Computed values

Calculations on an O atom (bonded to 2 Ga and 1 Zn; 3.24 Å from the defect) at interstitial H (charge +1; as a hydroxyl; nearest metals Zn at 2.6 Å, In at 2.6 Å, In at 2.7 Å, Ga at 3.3 Å and Ga at 3.6 Å) in low-density amorphous structure of InGaZnO$_4$ at 4.75 grams per cubic centimetre with r²SCAN (remark: not checked against measurements; a learned potential made the glass; includes a lasting rearrangement of the glass; without the cell's charged background, about 0.2 eV higher per unit of positive charge; with the core hole its sign may differ) yield an O 1s binding energy shift without final-state effects, relative to the O average in the defect-free film of 0.37 eV and an O 1s BE shift (initial state only, same atom, defective minus pristine) of 0.17 eV.
With a collision-limit estimate on CCSD(T)//PBE0-D3(BJ), we obtain for the gas-phase reaction InH2(NEtMe) → InH(NEtMe) + H (remark: not checked against measurements) a log10(k∞,max/s⁻¹) at 200 °C of -16.5, a log10(k∞,max/s⁻¹) at 300 °C of -10.7 and a log10(k∞,max/s⁻¹) at 400 °C of -6.7.
Calculations on a Ga atom (bonded to 4 O at 1.81 to 1.90 Å) (the higher in coupling of 2 such) in amorphous indium gallium zinc oxide with an atomic ratio of In:Ga:Zn = 1:3:2 (quenched structure 2, no defects) with r2SCAN with semicore states (remark: such values missed their lab check; a learned potential made the glass) yield a NQCC C_Q for Ga-71 of -8.5 MHz.
Calculations on CF on Co(0001) with rev-vdW-DF2 (remark: this method missed its lab check) yield a formation energy w.r.t. CH$_4$(g) + HF(g) + H$_2$(g) of 1.51 eV.
Calculations on GaN (wurtzite), Lu content 16.7% of cation sites ((0001) film, biaxial strain ε = -2%, one quasi-random cation arrangement in a Ga$_{40}$Lu$_8$N$_{48}$ cell) with LDA (remark: the same calculation in r2SCAN+rVV10 missed its lab check) yield a high-frequency dielectric constant perpendicular to the c axis of 5.90 and an out-of-plane optical dielectric constant (parallel to c) of 6.15.
With optB88-vdW on rev-vdW-DF2 geometries, we obtain for an ordered monolayer of the sulfonic acid C8H18O3S (R-SO3H → RSO3* + H*, R = octyl, H* on a surface anion) on bare monoclinic ZrO2(-111) (remark: not checked against measurements; a small difference, which magnifies errors) an incremental reaction energy per added molecule (2.25 → 4.51 nm⁻², negative if exothermic) of -2.4 eV.
With LAK on r2SCAN geometries, we obtain for an In atom (bonded to 5 O; 2.63 Å from the defect) at an O vacancy (charge +2; the missing O was bonded to 3 In; nearest metals In at 2.3 Å, In at 2.5 Å, In at 2.6 Å, In at 2.6 Å and Ga at 3.5 Å) in In-Ga-O in the amorphous phase (In:Ga at. ratio 3:1) (remark: such values missed their lab check, which had only other elements; a learned potential made the glass) an indium-115 quadrupolar coupling C_Q of 280 MHz.
Calculations on POF3 adsorbed on Rh(111) with optB88-vdW//rev-vdW-DF2 (remark: the same calculation in rev-vdW-DF2 missed its lab check on binding energies; some starts fell apart, so it may be short-lived) yield a harmonic free energy of adsorption at 10 Pa and 200 °C of 0.73 eV, a harmonic free energy of adsorption at 10 Pa and 300 °C of 0.98 eV and a harmonic free energy of adsorption at 10 Pa and 400 °C of 1.23 eV.
With r²SCAN, we obtain for InAs (F-43m) with 6.25% of the In atoms replaced by Be (1.1×10²¹ cm⁻³) (without spin-orbit coupling, r2SCAN+rVV10 cell size and shape kept as before doping, periodically spaced neutral dopants) (remark: not checked against measurements) a doping-induced valence band edge shift (aligned at the host cores) of 0.054 eV, an unfolded weight at the valence band edge E$_v$ of 96 %, a Be-projected weight of the valence-band edge of 0.7 %, an E$_C$(doped) − E$_C$(undoped) with the host cores aligned of 0.126 eV, a fraction of spectral weight preserved at the conduction band edge of 99 % and an atom-projected weight of Be at the conduction band edge E$_C$ of 2.1 %.
With B3LYP-D4/C-PCM with 12 explicit outer waters, we obtain for [Si(C$_3$H$_2$O$_4$)$_2$(OH)(H$_2$O)]⁻ in aqueous solution (octahedral, singlet, ligand bound by 4 carboxyl O; ligand, in any protonation state: malonate) a mean Si–O_carboxyl distance of 1.789 Å, an average silicon–hydroxide bond distance of 1.696 Å, a mean Si–O(water) bond distance of 1.835 Å, a number of hydrogen bonds accepted from the solute by outer-shell water molecules of 3 and a total number of HBs accepted from the outer solvating waters of 8.
Calculations on S_Zr defect in a free-standing 1T-ZrS$_2$ monolayer with r2SCAN+rVV10 (remark: the carrier is lower when delocalised; one charge is never the lowest in HSE06 (negative U); such values missed their lab check) yield a (0/+) defect level above the top of the valence band of -0.57 eV, a (0/+) defect level below the bottom of the conduction band of 2.10 eV and a CTL (+1/0) w.r.t. vacuum of -7.37 eV.
With RPBE//r2SCAN+rVV10, we obtain for the reaction PH3(g) → PH2* + H* (dissociative adsorption) at two atoms of one trimer (bare As and bare As) on clean GaAs(111)B-2×2 (1.66 nm² cell) (remark: r2SCAN+rVV10 missed its lab check on barriers) an energy barrier measured from the adsorbed state of 1.59 eV, a transition state energy with respect to the isolated reactants of 1.78 eV, a reverse activation energy of 1.25 eV and an E$_a$,overall (largest energy increase from any state to a later one) of 1.78 eV.
Calculations on an unsaturated bond on a Si atom bonded to three O atoms, close to the interface of SiO$_2$ on Si$_{0.75}$Ge$_{0.25}$(001) strained to match Si (3.6 Å into the amorphous SiO2 from interface 2, total charge 0, reaction: Si-F + H2O → Si-OH + HF) with r2SCAN+rVV10 (remark: one path at one site in one model; the products have a lower arrangement; not checked against measurements) yield a reverse activation energy of 0.66 eV and an energy difference between final and initial states, E$_f$ − E$_i$ of 0.60 eV.
With r²SCAN, we obtain for Nb segregated at the Σ5 (310)[001] symmetric tilt grain boundary in bcc Mo (replacing the least crowded molybdenum atom, one solute atom for every 0.78 nm²) (remark: this method missed its lab check) a dopant or impurity segregation energy, bulk Mo substitutional site as zero (negative if trapped) of -0.09 eV.
Calculations on the $\mathrm{C_{i}}$ defect in AlMo$_3$ (Pm$\bar{3}$n) with RPBE + defect scattering theory (remark: not checked against measurements) yield a residual resistivity increase per at.% of defects, dilute limit of 20.9 μΩ cm per at.%.
Calculations on a free-standing (-101) film of 8 cation layers cut from monoclinic (P21/c) HfO2 (with 3 HF taken up on each face per 35 Å² cell) with PBEsol on r2SCAN+rVV10 geometries (remark: not checked against measurements; sensitive to the arrangement of H) yield an absolute value of the vacuum-level discontinuity across the film of 0.00 eV.